Q: What does TPSSh give for CaSb (space group #194) (+1.5% isotropic strain within the (0001) plane)?
A: The average in-plane normal stress (+ tensile, − compressive) is 1.205 GPa.

Task: estimate the PET-OMat-S (machine-learned potential) result for Sr2CoAl2O6 (space group #12).
Answer: softest optical mode frequency at q = 0 (negative if unstable) -84.99 cm⁻¹

Task: estimate the DFT-HSE06 result for InGaP2 (space group #65).
Answer: calculated energy band gap 0.00 eV
As measured, InGaP2 (phase not stated) has a band gap of 1.8 eV.

Task: estimate the PET-MAD-S 1.6+D3(BJ) (machine-learned potential) result for CaSbS2F (space group #129).
Answer: softest optical mode frequency at q = 0 (negative if unstable) -140.9 cm⁻¹

Task: estimate the DFT-HSE06 result for CsInI3 (space group R-3).
Answer: calculated energy band gap 0.00 eV

Q: What does DD-RSH-CAM give for C8H5FN4 (space group P-1) (at 3 GPa)?
A: The calculated energy band gap is 4.59 eV.

Task: estimate the DFT-PBEsol result for Ce3Co2Zn2 (space group #12).
Answer: volume 19.4 Å³/atom

Q: What does DFT (LDA) give for CaRuC (space group P4/nmm) (at 6 GPa)?
A: The electronic density of states near the Fermi level (within about 0.2 eV) is 0.508 states/eV per atom.

Q: What does AM05 give for VMoPd8 (space group #83) (at the lattice parameters of VMoNi8)?
A: The electronic density of states near the Fermi level (within about 0.2 eV) is 0.684 states/eV per atom.

Task: estimate the PBEsol+DMFT result for Cs2Rh2NiS4 (space group #67).
Answer: largest long-lived d-shell local moment in the paramagnetic state 0.127 Bohr magnetons and max. d-shell μ_inst 1.238 Bohr magnetons

Q: What does DFT-r2SCAN give for Ba2Pd3SiZn4 (space group #21)?
A: The ΔH_f is -0.45 eV/atom.

Task: estimate the BEEF-vdW result for CoCr2SnO6 (space group #146) (at the lattice parameters of MnCr2SnO6).
Answer: calculated energy band gap 0.76 eV

Task: estimate the DFT-r2SCAN result for In5P3As2 (space group #5).
Answer: conduction-band effective mass 0.05 m0

Q: What does SevenNet-l3i5 (machine-learned potential) give for MnFe8Ni3 (space group #47) (at p = 5 GPa)?
A: The volume is 11.2 Å³/atom.

Task: estimate the SevenNet-l3i5+D3(BJ) (machine-learned potential) result for LuNbO4 (space group #141).
Answer: C44 9.89 GPa, Voigt-Reuss-Hill Poisson ratio ν_VRH 0.401, longitudinal sound speed in the polycrystalline material 5.143 km s⁻¹, aggregate shear-wave velocity V_S 2.087 km s⁻¹ and Debye temperature Θ_D from the average sound velocity 291.6 K

Q: What does HISS give for Cu9AuSn2 (space group #123) (at the lattice parameters of Pd9AuSn2)?
A: The electronic density of states near the Fermi level (within about 0.4 eV) is 0.259 states/eV per atom.

Q: What does DFT-PBEsol give for Ti7In4 (space group #166) (+1% [0001] uniaxial strain)?
A: The electronic density of states near the Fermi level (within about 0.4 eV) is 1.335 states/eV per atom, the spin polarization near E_F is -3.25 %, the strain energy is 0.793 meV per atom and the axial stress under uniaxial loading (tensile positive) is 1.852 GPa.

Q: What does PET-OMat-S (machine-learned potential) give for Ru2NiAgAl6 (space group #38)?
A: The ΔH_f is -0.46 eV/atom.

Task: estimate the DFT-HSE06 result for CuGe2O5 (space group #2).
Answer: calculated energy band gap 3.52 eV

Q: What does DFT-HSE06 give for famatinite-type Cu3SbSe4 (+2% [001] uniaxial strain)?
A: The electronic density of states near the Fermi level (within about 0.2 eV) is 0.061 states/eV per atom.

Q: What does DFT-PBEsol give for K6OSe2 (space group #164) (shear strain of +1.5% between the [1-100] and [0001] directions)?
A: The calculated smallest valence-to-conduction band gap at the same k-point is 1.673 eV.

Q: What does DFT-PBEsol give for Mn2Ag5Ga (space group #10)?
A: The ΔH_f is 0.17 eV/atom.

Task: estimate the DFT-PBEsol result for Hf4Zr2InBi2 (space group #38).
Answer: ΔH_f -0.24 eV/atom

Task: estimate the PET-OMat-S (machine-learned potential) result for Zn7Al3 (space group #12).
Answer: softest optical mode frequency at q = 0 (negative if unstable) 61.37 cm⁻¹